Computed values

CdBe₃Te₄ (I-42m, no. 121) by DD-RSH-CAM with spin-orbit coupling -> calculated band gap 2.67 eV
Ag2GeTeO6 (R3) by G0W0 from r2SCAN (with r2SCAN's spin-orbit coupling added) -> calculated least direct gap by G0W0 with spin-orbit coupling 2.26 eV, calculated excess of the least direct gap over the band gap by G0W0 with spin-orbit coupling 0.03 eV
PbZr₂O₆ (P2₁/c, no. 14) by r²SCAN -> calculated least direct gap 1.34 eV
HfTaN2 (P63/mmc) by r²SCAN -> shear modulus 149 GPa, Young's modulus 385 GPa
ordered Ga₀.₂₅Al₀.₇₅As (P-43m, no. 215) by HSE06 -> calculated least direct gap 2.09 eV, calculated band gap with spin-orbit coupling 1.82 eV; vs lab value: Ga0.25Al0.75As (alloy, F-43m): smallest direct gap = 2.42 eV (300 K, Schottky barrier photoresponse), band gap = 2.0 eV (300 K, indirect, Schottky barrier photoresponse)
BiOS(107) slab (I4/mmm, no. 139) by r2SCAN+rVV10 (remark: may be polar) -> surface energy 0.69 J/m2
Sc₄Bi₂O(001) slab (I4/mmm, no. 139) by r²SCAN -> adsorption energy of whole H2 in r2SCAN -0.24 eV
BiSc2SbO8 (Imm2) by an optimally tuned hybrid (PBE-based, with a spin-orbit correction) -> calculated excess of the least direct gap over the band gap, by the optimally tuned hybrid 0.00 eV
SrCaSn (Pnma) by r²SCAN -> energy of formation -0.81 eV/atom
AgAu₂In₃O₆ (C2/m, no. 12) by r2SCAN+rVV10 -> energy of formation -1.24 eV/atom
LaCuZn₄ (P-6m2, no. 187) by r²SCAN -> volume 17.3 Å³/atom
MnCo2Rh6 (P-31m) by r²SCAN -> density 11.08 g/cm³, energy above competing phases 85 meV/atom, cohesive energy 5.07 eV/atom, states at Fermi level 1.03 per eV per atom